{"compound": "cubic Ba3NF3", "space_group": "#221", "method": "r2SCAN+D3(BJ)", "volume per atom [Å3/atom]": 24}
{"compound": "cubic Cd6HfO8", "space_group": "#225", "method": "DFT-HSE06", "calculated bandgap energy [eV]": 1.6}
{"compound": "tetragonal Fe2CoGe", "space_group": "#123", "system": "-0.5% biaxial strain in the (100) plane", "method": "BEEF-vdW", "mean density of states in a window of roughly ±0.2 eV centred on E_F [states/eV per atom]": 0.881, "mean Fermi speed [10⁵ m/s]": 2.057, "near-E_F spin polarization [%]": -66.06, "maximum local spin moment [μB]": 2.375, "ΔE vs. the undeformed cell [meV/atom]": 0.221, "average in-plane stress (tensile positive) [GPa]": -0.518}
{"compound": "monoclinic Rh4As4SeS3", "space_group": "#8", "method": "DFT-PBEsol", "ΔH_f [eV/atom]": -0.6}
{"compound": "RuCoAl", "space_group": "Cmcm", "method": "HSE12", "calculated bandgap energy [eV]": 0.0}
{"compound": "orthorhombic CdGeAsP", "space_group": "#24", "method": "SCAN", "ΔH_mix relative to CdGeP2 (I-42d) and CdGeAs2 (I-42d) [meV/atom]": 5.961}
{"compound": "rhombohedral AgNa2LaI6", "space_group": "#146", "method": "DFT-PBEsol", "remark": "doubtful: two programs disagree under PBEsol", "conduction-band effective mass [m0]": 1.08}
{"compound": "orthorhombic InAl3N3P", "space_group": "#38", "method": "DFT-HSE06", "calculated bandgap energy [eV]": 0.0}
{"compound": "hexagonal BaSrZn4", "space_group": "#191", "method": "PET-OMat-S (machine-learned potential)", "Hill shear modulus [GPa]": 11.21, "Young's modulus (Voigt–Reuss–Hill average) [GPa]": 29.90, "elastic modulus C11 [GPa]": 50.49, "elastic modulus C12 [GPa]": 30.81, "elastic modulus C13 [GPa]": 18.40, "elastic modulus C33 [GPa]": 39.95}
{"compound": "trigonal InAl3P3As", "space_group": "#156", "system": "on the lattice of GaAl3P3As", "method": "DFT-PBEsol", "remark": "without LO-TO splitting", "ω_max(Γ) [cm⁻¹]": 478}
{"compound": "Sr2YAgSe4", "space_group": "P2/m", "system": "at 8 GPa", "method": "PET-OMAD-S (machine-learned potential)", "volume per atom [Å3/atom]": 23}
{"compound": "cubic Mo6PtAg", "space_group": "#200", "method": "PET-OMAD-S (machine-learned potential)", "lowest q = 0 optical phonon frequency ν_opt (minus sign if imaginary) [cm⁻¹]": 88.18}
{"compound": "trigonal W2TiSiC4", "space_group": "#156", "system": "+1% biaxial strain in the (0001) plane", "method": "DFT-HSE06", "mean density of states in a window of roughly ±0.2 eV centred on E_F [states/eV per atom]": 0.362, "ΔE vs. the undeformed cell [meV/atom]": 2.761, "average in-plane stress (tensile positive) [GPa]": 3.493}
{"compound": "tetragonal Ta2Pb", "space_group": "#139", "system": "-3.6% biaxial strain in the (110) plane, other dimensions held", "method": "MS2", "calculated bandgap energy [eV]": 0.0}
{"compound": "MgBeGe2P4", "space_group": "I-4", "method": "DFT-r2SCAN", "volume per atom [Å3/atom]": 20}
{"compound": "tetragonal LiSr2NSe", "space_group": "#123", "system": "on the lattice of LiSr2NTe", "method": "DFT-HSE06", "calculated direct gap E_g,dir [eV]": 1.192}
{"compound": "In3Li", "space_group": "Pm-3m", "system": "on the lattice of In3Ga", "method": "DFT-r2SCAN", "remark": "doubtful: two programs disagree under PBEsol", "room-temperature resistivity [μΩ-cm]": 12}
{"compound": "rhombohedral SrCaPt3Zn", "space_group": "#160", "system": "+0.75% uniaxial strain along [1-100]", "method": "DFT-PBEsol", "mean density of states in a window of roughly ±0.2 eV centred on E_F [states/eV per atom]": 0.287, "ΔE vs. the undeformed cell [meV/atom]": 0.558, "tension-positive uniaxial stress [GPa]": 1.257}
{"compound": "trigonal K2PbSnSb2", "space_group": "#156", "method": "DFT-PBEsol", "remark": "doubtful", "static dielectric constant κ": 16}
{"compound": "Ti3Cu", "space_group": "P4/mmm", "method": "DFT (LDA)", "remark": "doubtful: it includes the strain energy of another functional's geometry", "ΔH_f [eV/atom]": -0.1}
{"compound": "Pt2ZnB", "space_group": "Imma", "method": "DFT-r2SCAN", "mean density of states in a window of roughly ±0.4 eV centred on E_F [states/eV per atom]": 0.244}
{"compound": "tetragonal BaYF5", "space_group": "#123", "method": "DFT-r2SCAN", "ΔH_f [eV/atom]": -4.4}
{"compound": "cubic TiAu2Al", "space_group": "#225", "method": "PET-OMAD-S (machine-learned potential)", "Hill shear modulus [GPa]": 27.93, "Young's modulus (Voigt–Reuss–Hill average) [GPa]": 78.66, "elastic modulus C11 [GPa]": 154.6, "elastic modulus C12 [GPa]": 137.2, "elastic modulus C44 [GPa]": 57.66, "VRH Poisson's ratio": 0.408}
{"compound": "MgNbI4", "space_group": "R-3m", "method": "r2SCAN+D3(BJ)", "lowest q = 0 optical phonon frequency ν_opt (minus sign if imaginary) [cm⁻¹]": 18.00}